{"formula": "V_O+H near the interface of the HfO2/SiO2/Si(001) stack", "case": "0.1 Å from the upper (001) face of Si, interface 1, into amorphous SiO2", "xc": "r²SCAN", "remark": "one site in one model; not checked against measurements", "binding energy E_b referenced to an isolated H atom, positive for a bound state, with the defect charge unchanged at 0 [eV]": 1.42, "E_bind (isolated H atom reference, E_F = E_VBM(Si), > 0 if bound) [eV]": 2.05, "dissociation energy to release a free H atom with the Fermi level at midgap of Si (positive if bound) [eV]": 1.67, "binding energy E_b with respect to a free H atom (E_F at the Si CBM, E_b > 0 if bound) [eV]": 1.64}
{"formula": "m-hafnium(IV) oxide", "case": "tantalum–sulfur complex (TaHf–SO), charge -1, spin 1, on the O site with 3 Hf at a mean 2.08 Å, about C1 symmetry, nucleus: O with 3 Hf at 2.12 to 2.24 Å and 1 Ta at 2.16 Å, 2.16 Å from the atom with the most spin", "xc": "HSE", "¹⁷O hyperfine coupling (A_xx + A_yy + A_zz)/3 [MHz]": 0.08, "¹⁷O dipolar hyperfine coupling T (A∥ = a_iso + 2T) [MHz]": -2.66, "e²qQ/h for ¹⁷O [MHz]": -0.76, "asymmetry of the EFG tensor": 0.55, "spin density integrated over the atom's Voronoi cell [electrons]": 0.080, "atomic p spin population ρ_p (PAW sphere) [electrons]": 0.017}
{"formula": "wurtzite AlN", "sg": "P63mc", "case": "Be on Al's site next to Ge on Al's site, in its lowest form at each charge", "xc": "DD-r2SCAN", "remark": "the pair may not be bound; not checked against measurements", "lowest eigenvalue of the elastic dipole tensor in charge state -2, with the Fermi level at the VBM (positive for lattice expansion) [eV]": 3.5, "intermediate principal component of the defect elastic dipole in charge state -2, Fermi energy at the valence-band maximum, positive for a defect that expands the host [eV]": 10.0, "elastic dipole tensor, max. principal value (q = -2, E_F at VBM, > 0 for expansion) [eV]": 10.1}
{"formula": "α-aluminum(III) oxide", "case": "substitutional lanthanum on the aluminum site (LaAl), μ_tot(q = +1) = 1 μB, μ_tot(q = 0) = 0 μB", "xc": "HSE", "remark": "such energies were too low in their lab check", "E_em^vert (e⁻ capture, initial q = +1) [eV]": 5.67, "optical ionization energy (vertical) for hole detrapping from charge +1 [eV]": 2.44}
{"formula": "MgSiO3 glass", "case": "reaction Mg-O + NH3 → Mg-NH2 + H-O of one molecule with one Mg-O bond, one representative site: d(Mg–O) = 2.09 Å, attacked Mg neighbors 5 O, leaving O neighbors 1 Si + 3 Mg, ∠Mg–O–X = 91°, 95°, 104° from this bond", "xc": "PBE0-D3(BJ) on r2SCAN+rVV10 geometries", "remark": "the same calculation in r2SCAN+rVV10 missed its lab check on reaction energies; a learned potential made the glass; other bonds change too; the search is unsure in glasses with a metal", "energy change on reaction, starting from the free gas and the gas-free glass (negative when favoured) [eV]": 2.15}
{"formula": "hydrogenated amorphous Si network (H12Si108) in which 10% of the atoms are H", "case": "reaction Si-H + H2S → Si-SH + H2 of one molecule with one Si-H bond, chosen typical bond 1.5 Å, attacked Si 1×H + 3×Si, leaving H 1×Si", "xc": "transition-state theory on r2SCAN+rVV10", "remark": "not checked against measurements; a learned potential made the glass; other bonds change too; may be several orders of magnitude too high; includes the molecule's move from another atom, where it may react more easily; no tunnelling or back reaction", "log10 rate coefficient (s⁻¹, molecule already at the bond, 25 °C)": -23.7}
{"formula": "rhombohedral lanthanum aluminium oxide", "case": "substitutional silver on the aluminum site (AgAl)", "xc": "r2SCAN with HSE06 band edges", "highest stable charge state [e]": 2, "lowest stable charge state [e]": -2}
{"formula": "polar Pca2₁ phase of HfO2 with 3.12 cat.% Mg and 6.25 cat.% Nb", "case": "unstressed, a single quasi-random Hf29Nb2MgO64 supercell, uniform P reversal in which polar and spacer layers trade places", "xc": "r²SCAN", "remark": "not checked against measurements", "ΔE between final and initial polarization states, E_final − E_initial, with dopants kept on their original sites [meV per formula unit]": -2.0, "switched charge density along c divided by two (P_s) [μC/cm²]": 51.9}
{"formula": "ZB GaN containing 25% zinc and 8.33% tungsten (cation basis)", "case": "cell and ions relaxed to zero stress, single Ga32Zn12W4N48 SQS cell", "xc": "LDA", "remark": "not checked against measurements", "E − E_wz [meV per formula unit]": -44.5}
{"formula": "H diffusion along the Σ11 (332)[1-10] symmetric tilt grain boundary in bcc Mo", "xc": "r²SCAN", "remark": "this method missed its lab check", "substitutional H energy relative to the most stable H site there [eV]": 1.64, "ΔE(H_i) relative to the most stable H state there [eV]": 0.00}
{"formula": "second intermediate in the aqueous cleavage of the Si-O bond of SiF3-OH by water (helped by H3PO4)", "case": "3 further explicit waters, etchant at 1 mol/L, associative path; at this point: adduct", "xc": "ωB97M-V/SMD//B3LYP-D4", "Si–O(leaving group) Wiberg bond index": 0.67, "intrinsic atomic orbital (IAO) charge on the Si center [e]": 2.02, "intrinsic atomic orbital (IAO) charge of the departing oxygen [e]": -0.86}
{"formula": "Pca2₁ ZrO2 with 6.25% Lu on cation sites, compensated by vacancies on 1.56% of O sites", "case": "uniform switching with polar-spacer interchange, (001) film, ε_biax = 0%, one quasirandom Zr30Lu2O63 cell", "xc": "r2SCAN+rVV10", "V‡ per cation site [Å3]": 34.16, "calculated band-gap energy (at the transition state) [eV]": 4.07}
{"formula": "c-elemental silicon", "case": "tin–platinum complex (SnSi–PtSi), charge +1, spin 1/2, about Cs symmetry, nucleus: Si with 1 Pt at 2.34 Å and 3 Si at 2.34 to 2.39 Å, 4.04 Å from the atom with the most spin, mean of 2 alike", "xc": "HSE", "spin density integrated over the atom's Voronoi cell [electrons]": 0.070, "s-projected spin magnetization within the atom's PAW sphere [electrons]": 0.002, "atomic p spin population ρ_p (PAW sphere) [electrons]": 0.019, "atomic d spin population ρ_d (PAW sphere) [electrons]": 0.004}
{"formula": "gaseous Mo(NtBu)F", "case": "name: (tert-butylimido)fluoromolybdenum", "xc": "binary-encounter-Bethe (BEB) theory on G0W0 levels//ωB97X-D3(BJ)", "remark": "not checked against measurements", "electron-impact ionization rate constant (Maxwellian EEDF, T_e = 2 eV) [m³/s]": 6.5e-16, "electron-impact ionization rate constant (Maxwellian EEDF, T_e = 3 eV) [m³/s]": 4.7e-15, "electron-impact ionization rate constant (Maxwellian EEDF, T_e = 5 eV) [m³/s]": 2.8e-14, "electron-impact ionization rate constant (Maxwellian EEDF, T_e = 10 eV) [m³/s]": 1.4e-13}
{"formula": "amorphous In-Ga mixed oxide with a molar In-to-Ga ratio of 1:1", "case": "O atom (bonded to 3 In and 1 Ga; 3.73 Å from the defect) at interstitial H (charge -1; as a hydroxyl; nearest metals Ga at 2.4 Å, Ga at 2.6 Å, Ga at 2.6 Å, In at 2.7 Å and In at 3.4 Å)", "xc": "r²SCAN", "remark": "such values missed their lab check; a learned potential made the glass; metals trap two of the electrons, and in HSE06 such forms are almost never as stable as charge +1", "C_Q(¹⁷O) [MHz]": -2.10, "asymmetry η_Q of the quadrupole coupling tensor": 0.10}
{"formula": "amorphous Ga-Zn mixed oxide with a molar Ga-to-Zn ratio of 2:1", "case": "hydroxyl's O at interstitial H (charge +1)", "xc": "r2SCAN with half a core hole", "remark": "such values missed their lab check; a learned potential made the glass; some sites include a lasting rearrangement of the glass", "ΔE_onset(O K-edge), defect minus pristine at the same atom, mean of 12 sites bonded to 2 Ga [eV]": 1.69, "O K-edge XANES onset energy shift with respect to the same atom in the defect-free host, averaged over the 10 sites where the absorber is bonded to 1 Ga and 1 Zn [eV]": 1.69, "O K-edge XANES onset energy shift with respect to the same atom in the defect-free host, averaged over the 8 sites where the absorber is bonded to 1 Ga and 2 Zn [eV]": 2.24, "site-averaged oxygen K-edge X-ray absorption centroid shift (32 sites, each referenced to the same atom without the defect) [eV]": 1.26, "minimum signed shift among 32 sites of the O K-edge NEXAFS centroid from that of the same atom in the defect-free cell [eV]": 0.70, "O K-edge XANES centroid shift vs. the same atom without the defect (max of 32 sites) [eV]": 1.80}